formula; symmetry; case; method; remark; result
tritantalum pentanitride (Ta3N5); Cmcm, #63; point defect Al_{Ta}, on the 8f site with 6 N neighbours at a mean 2.09 Å; DD-RSH-CAM; -; "(2+/2−) transition level above the valence band 1.23 eV; (2+/2−) transition level below the conduction band 1.07 eV"
alpha-trisilicon tetranitride; P31c, #159; point defect Au_{Si}, on the 6c site with 4 N neighbours at a mean 1.74 Å; r2SCAN with HSE06 band edges; "spin-orbit coupling matters here, and is left out; less sure for a partly filled d or f shell; an unsure finite-size correction; the host's gap may be too narrow"; "(2−/3−) triple acceptor level above the valence band 3.69 eV; (2−/3−) triple acceptor level below the conduction band 2.44 eV"
Na adatom on free-standing monolayer 2H-MoSe2; -; -; dielectric-dependent range-separated hybrid r2SCAN; "depends on the cell's size; such values missed their lab check"; "(+/0) donor level above the valence band 1.75 eV; donor ionization energy (+/0) 0.69 eV; defect level ε(+1/0) with respect to the vacuum level -4.24 eV"
alpha-gallium mononitride; -; (O_{N}–Li_{Ga}) defect complex, in its lowest form at each charge; HSEsol; not checked against measurements; "acceptor ionization energy (0/−) 0.67 eV; ∂(ε(0/-1) − E_VBM)/∂P -8 meV/GPa; shift per unit pressure of the (0/-1) trap depth measured from the conduction band edge, EC − ET 45 meV/GPa"
polar orthorhombic zirconium(IV) oxide; -; point defect Au_{Zr}; DFT-HSE06; "spin-orbit coupling matters here, and is left out; less sure for a partly filled d or f shell; a charge may not be stable; the host's gap may be too narrow"; "(+/0) donor level above the valence band 1.41 eV; donor ionization energy (+/0) 4.11 eV; acceptor ionization energy (0/−) 1.46 eV; (0/−) acceptor level below the conduction band 4.07 eV"
α-aluminum(III) oxide; -; point defect Nb_{Al}; G0W0 from r2SCAN + r2SCAN relaxation energies; "less sure for a partly filled d or f shell; the host's gap may be too narrow; not converged with the cell's size; not checked against measurements"; (2+/+) double donor level above the valence band 4.26 eV
one additional Zn atom in an H-free amorphous SiOC network with 9% C; -; mean over cells' lowest sites; HSE06 on r2SCAN geometries; "not checked against measurements; the glass is a bond-switching model"; (2+/0) transition level above the valence band 2.27 eV
wurtzite aluminium nitride; -; point defect W_{i}; DFT-HSE06; "a lower state may be missing; the guest may have taken a host atom's site; spin-orbit coupling matters here, and is left out; less sure for a partly filled d or f shell; an unsure finite-size correction; the host's gap may be too narrow; this method missed its lab check"; "(5+/4+) transition level above the valence band 0.42 eV; (5+/4+) transition level below the conduction band 5.18 eV"
interstitial O in amorphous In-Ga-Zn oxide (In:Ga:Zn = 2:3:1); -; at a site where it rests at charge 0 as a peroxide ion, with O bonded to Ga at 1.95 Å, In at 2.11 Å, and O bonded to Ga at 2.09 Å, In at 2.17 Å, In at 2.27 Å; HSE06 (relaxed in HSE06); "a learned potential made the glass; not checked against measurements, and a related check on crystals missed; one site in one model"; (0/2−) transition level above the valence band 1.59 eV
alpha-quartz silicon(IV) oxide; P3_221, #154; point defect Ir_{Si}, net spin 3 μB at charge 0 and 2 μB at charge -1, in a metastable form at charge -1; HISS; this method missed its lab check; "acceptor ionization energy (0/−) 4.91 eV; (0/−) acceptor level below the conduction band 4.06 eV"
ruthenium interstitial in amorphous SiBCN with 8% hydrogen; -; mean over cells' lowest sites; HSE06 on r2SCAN geometries; "not checked against measurements; the glass is a bond-switching model; the guest binds to a flaw of the glass in some cells; charge or spin leaves the guest in some cells; this method may prefer other sites; inside a band"; (4+/3+) transition level above the valence band -0.69 eV
disilicon dinitride oxide (Si2ON2); Cmc2_1, #36; point defect Ge_{Si}; DD-RSH-CAM; "a charge may not be stable; the carriers may be the host's own; the host's gap may be too wide"; "(2−/4−) transition level above the valence band 7.99 eV; (2−/4−) transition level below the conduction band 0.12 eV"
elemental silicon-I; -; point defect Cl_{Si}, in its lowest form at each charge; DD-r2SCAN; the spin is unsure; "(+/0) donor level above the valence band 0.65 eV; ∂(ε(+1/0) − E_VBM)/∂P 9 meV/GPa; shift per unit pressure of the (+1/0) trap depth measured from the conduction band edge, EC − ET -26 meV/GPa"
interstitial Ga inside the layer of free-standing monolayer GaS; -; -; dielectric-dependent range-separated hybrid r2SCAN; "the defect holds the carrier little better than the perfect sheet does; such values missed their lab check"; "(2+/+) double donor level above the valence band -0.12 eV; (2+/+) double donor level below the conduction band 4.41 eV; defect level ε(+2/+1) with respect to the vacuum level -7.46 eV"
diamond-cubic germanium; Fd-3m, #227; point defect P_{i}; G0W0 from r2SCAN + r2SCAN relaxation energies; "an unsure finite-size correction; a lower state may be missing; spin-orbit coupling matters here, and is left out; a charge may not be stable; not converged with the cell's size; not checked against measurements"; "(+/0) donor level above the valence band 0.47 eV; acceptor ionization energy (0/−) 0.59 eV"
zincblende gallium monoarsenide; F-43m, #216; point defect W_{Ga}; DFT-HSE06; "spin-orbit coupling matters here, and is left out; less sure for a partly filled d or f shell"; "(+/0) donor level above the valence band 0.89 eV; donor ionization energy (+/0) 0.46 eV"
rocksalt magnesium monoxide; -; (V_{Mg}–Li_{Mg}) defect complex, in its lowest form at each charge; HSEsol; "the pair may not be bound; not checked against measurements"; "(−/2−) double acceptor level above the valence band 1.29 eV; ∂(ε(-1/-2) − E_VBM)/∂P 15 meV/GPa; shift per unit pressure of the (-1/-2) trap depth measured from the conduction band edge, EC − ET 48 meV/GPa"
Te-substitutional Cl in freestanding ML GaTe; -; -; DFT-HSE06; such values missed their lab check; "(+/0) donor level above the valence band 1.42 eV; donor ionization energy (+/0) 0.76 eV; defect level ε(+1/0) with respect to the vacuum level -4.31 eV; acceptor ionization energy (0/−) 1.71 eV; (0/−) acceptor level below the conduction band 0.46 eV; defect level ε(0/-1) with respect to the vacuum level -4.02 eV"
hexagonal La2O3; P-3m1; Zr on La's site; r2SCAN with HSE06 band edges; "a charge may not be stable; less sure for a partly filled d or f shell; r2SCAN misplaces the host's 4f levels; a lower state may be missing; the host's gap may be too narrow; this method missed its lab check"; "(+/−) transition level above the valence band 4.71 eV; (+/−) transition level below the conduction band 0.57 eV"
S-substitutional Al in freestanding ML 2H-MoS2; -; -; DFT-HSE06; such values missed their lab check; "(−/2−) double acceptor level above the valence band 2.68 eV; (−/2−) double acceptor level below the conduction band -0.46 eV; defect level ε(-1/-2) with respect to the vacuum level -3.70 eV"
W-substitutional Si in freestanding ML 2H-WS2; -; -; r2SCAN+rVV10 + spin-orbit coupling; such values missed their lab check; "(+/0) donor level above the valence band -0.18 eV; donor ionization energy (+/0) 1.89 eV; defect level ε(+1/0) with respect to the vacuum level -5.90 eV; acceptor ionization energy (0/−) 0.90 eV; (0/−) acceptor level below the conduction band 0.81 eV; defect level ε(0/-1) with respect to the vacuum level -4.82 eV"
B-Ta2O5; C2/c; interstitial Mg; DD-RSH-CAM; "a lower state may be missing; this method missed its lab check"; "(2+/+) double donor level above the valence band 5.11 eV; (2+/+) double donor level below the conduction band 0.54 eV"
single Ag adatom on a freestanding 1T-SnS2 monolayer; -; -; rev-vdW-DF2; "depends on the cell's size; a carrier spreads over the cell; such values missed their lab check"; "(+/0) donor level above the valence band 1.03 eV; donor ionization energy (+/0) 0.46 eV; defect level ε(+1/0) with respect to the vacuum level -5.92 eV"
Cu interstitial in hydrogenated amorphous silicon carbonitride (a-SiCN:H, 21 at.% H); -; mean over cells' lowest sites; DD-PBE0 on r2SCAN geometries; "not checked against measurements; the glass is a bond-switching model; the guest binds to a flaw of the glass in some cells; an electronic state is unsure"; (2+/+) double donor level above the valence band 0.08 eV